| Compound | System | Functional | Remark | Result |
|---|---|---|---|---|
| amorphous InGaZnO4 (cooled at 270 K/ps) | O atom (bonded to 2 In, 1 Ga and 1 Zn; 3.27 Å from the defect) at interstitial H (charge -1; as H on metal; nearest metals Ga at 1.6 Å, Zn at 2.3 Å, Zn at 2.5 Å, In at 3.1 Å and Ga at 3.1 Å) | LAK on r2SCAN geometries | such values missed their lab check; a learned potential made the glass; usually not the lowest form at this charge; the sign means little, as η is near 1 | ¹⁷O NMR quadrupolar coupling parameter C_Q 2.31 MHz |
| amorphous indium gallium zinc oxide with an atomic ratio of In:Ga:Zn = 1:3:2 | O atom (bonded to 2 In and 1 Ga at 1.80 to 2.24 Å), undefected host, quenched structure no. 4 | r2SCAN with semicore states | such values missed their lab check; a learned potential made the glass | ¹⁷O NMR quadrupolar coupling parameter C_Q 5.38 MHz |
| amorphous indium gallium zinc oxide with an atomic ratio of In:Ga:Zn = 2:1:1 | O atom (neighbours Ga at 1.80 Å (which has 4 O), Zn at 1.91 Å (4 O), In at 2.19 Å (5 O); 2.47 Å from the defect) at interstitial H (charge -1; as H on metal; nearest metals In at 1.8 Å, Zn at 2.0 Å, In at 2.8 Å, In at 2.9 Å and Ga at 2.9 Å) | r²SCAN | such values missed their lab check; a learned potential made the glass; usually not the lowest form at this charge | ¹⁷O NMR quadrupolar coupling parameter C_Q 4.23 MHz; EFG asymmetry parameter η 0.34 |
| amorphous indium gallium zinc oxide with an atomic ratio of In:Ga:Zn = 3:1:1 | O atom (bonded to 2 In and 1 Zn; 3.41 Å from the defect) at interstitial H (charge +1; as a hydroxyl; nearest metals Ga at 2.5 Å, Zn at 2.6 Å, In at 2.7 Å, In at 2.9 Å and In at 3.1 Å) | LAK on r2SCAN geometries | such values missed their lab check; a learned potential made the glass | ¹⁷O NMR quadrupolar coupling parameter C_Q 4.13 MHz |
| amorphous indium gallium oxide with an atomic In:Ga ratio of 3:1 | O atom (bonded to 4 In at 2.10 to 2.30 Å), undefected host, quenched structure no. 4 | r2SCAN with semicore states | such values missed their lab check; a learned potential made the glass | ¹⁷O NMR quadrupolar coupling parameter C_Q -1.88 MHz |
| amorphous indium gallium zinc oxide with an atomic ratio of In:Ga:Zn = 1:1:4 | O atom (bonded to 2 In and 1 Zn; 3.03 Å from the defect) at an O vacancy holding one H (charge +1; as H on metal; the missing O was bonded to 1 In, 1 Ga and 1 Zn; nearest metals In at 1.8 Å, Zn at 2.5 Å, Ga at 2.6 Å, In at 3.2 Å and Zn at 3.4 Å) | r²SCAN | such values missed their lab check; a learned potential made the glass | ¹⁷O NMR quadrupolar coupling parameter C_Q 4.08 MHz; EFG asymmetry parameter η 0.37 |
| amorphous indium gallium zinc oxide with an atomic ratio of In:Ga:Zn = 1:2:1 | O atom (bonded to 1 In, 2 Ga and 1 Zn; 3.22 Å from the defect) at an O vacancy (charge +2; the missing O was bonded to 1 Ga and 3 Zn; nearest metals Zn at 2.2 Å, Zn at 2.4 Å, Ga at 2.7 Å, Zn at 2.9 Å and In at 3.5 Å) | HSE06 on r2SCAN geometries | such values missed their lab check; a learned potential made the glass | ¹⁷O NMR quadrupolar coupling parameter C_Q 1.50 MHz |
| amorphous indium gallium zinc oxide with an atomic ratio of In:Ga:Zn = 5:1:6 | O atom (bonded to 2 In and 2 Zn at 1.94 to 2.23 Å), undefected host, quenched structure no. 2 | r²SCAN | such values missed their lab check; a learned potential made the glass | ¹⁷O NMR quadrupolar coupling parameter C_Q 2.73 MHz; EFG asymmetry parameter η 0.57 |
| amorphous indium gallium zinc oxide with an atomic ratio of In:Ga:Zn = 10:1:1 | O atom (bonded to 4 In at 2.10 to 2.19 Å), undefected host, quenched structure no. 3 | HSE06 on r2SCAN geometries | such values missed their lab check; a learned potential made the glass | ¹⁷O NMR quadrupolar coupling parameter C_Q -2.03 MHz |
| amorphous In-Ga-Zn oxide (In:Ga:Zn = 2:2:1) | O atom (bonded to 1 In, 2 Ga and 1 Zn at 1.93 to 2.16 Å), defect-free, quenched sample 3 | r2SCAN with semicore states | such values missed their lab check; a learned potential made the glass | ¹⁷O NMR quadrupolar coupling parameter C_Q 3.63 MHz |
| Ga$_{2}$O$_{3}$ (amorphous) | O atom (bonded to 3 Ga; 3.90 Å from the defect) at interstitial H (charge -1; as a hydroxyl; nearest metals Ga at 2.4 Å, Ga at 2.4 Å, Ga at 2.8 Å, Ga at 3.2 Å and Ga at 3.4 Å) | r²SCAN | such values missed their lab check; a learned potential made the glass; metals trap two of the electrons, and in HSE06 such forms are almost never as stable as charge +1; includes a lasting rearrangement of the glass | ¹⁷O NMR quadrupolar coupling parameter C_Q 5.03 MHz; EFG asymmetry parameter η 0.40 |
| amorphous indium gallium zinc oxide with an atomic ratio of In:Ga:Zn = 1:4:1 | O atom (bonded to 1 In, 1 Ga and 1 Zn at 1.80 to 2.20 Å), undefected host, quenched structure no. 2 | HSE06 on r2SCAN geometries | such values missed their lab check; a learned potential made the glass | ¹⁷O NMR quadrupolar coupling parameter C_Q 5.51 MHz |
| In$_{2}$O$_{3}$ (amorphous) | O atom (bonded to 4 In at 2.14 to 2.25 Å), undefected host, quenched structure no. 4 | LAK on r2SCAN geometries | such values missed their lab check; a learned potential made the glass | ¹⁷O NMR quadrupolar coupling parameter C_Q 2.43 MHz |
| amorphous indium gallium zinc oxide with an atomic ratio of In:Ga:Zn = 5:1:3 | O atom (bonded to 3 In; 1.68 Å from the defect) at interstitial H (charge +1; as a hydroxyl; nearest metals In at 2.5 Å, In at 2.6 Å, In at 2.7 Å, In at 2.7 Å and In at 3.0 Å) | LAK on r2SCAN geometries | such values missed their lab check; a learned potential made the glass | ¹⁷O NMR quadrupolar coupling parameter C_Q -3.70 MHz |
| amorphous indium gallium zinc oxide with an atomic ratio of In:Ga:Zn = 4:2:3 | O atom (bonded to 1 In, 1 Ga and 1 Zn; 3.28 Å from the defect) at an O vacancy holding one H (charge -1; as H on metal; the missing O was bonded to 2 In and 1 Zn; nearest metals In at 1.7 Å, In at 2.1 Å, Zn at 2.1 Å, In at 3.4 Å and In at 3.5 Å) | HSE06 on r2SCAN geometries | such values missed their lab check; a learned potential made the glass; metals trap two of the electrons, and in HSE06 such forms are almost never as stable as charge +1 | ¹⁷O NMR quadrupolar coupling parameter C_Q 4.35 MHz |
| amorphous indium gallium zinc oxide with an atomic ratio of In:Ga:Zn = 1:1:2 | O atom (neighbours Zn at 1.92 Å (which has 4 O), Zn at 1.97 Å (6 O), In at 2.12 Å (5 O), Ga at 2.17 Å (6 O); 2.95 Å from the defect) at an O vacancy (charge 0; the missing O was bonded to 1 In, 1 Ga and 2 Zn; nearest metals Zn at 1.8 Å, Ga at 2.1 Å, In at 2.5 Å, Zn at 2.6 Å and Zn at 2.9 Å) | r²SCAN | such values missed their lab check; a learned potential made the glass | ¹⁷O NMR quadrupolar coupling parameter C_Q 2.87 MHz; EFG asymmetry parameter η 0.22 |
| amorphous In-Ga-Zn oxide (In:Ga:Zn = 2:1:2) | O atom (bonded to 3 In and 1 Zn at 1.88 to 2.38 Å), defect-free, quenched sample 2 | LAK on r2SCAN geometries | such values missed their lab check; a learned potential made the glass | ¹⁷O NMR quadrupolar coupling parameter C_Q 3.29 MHz |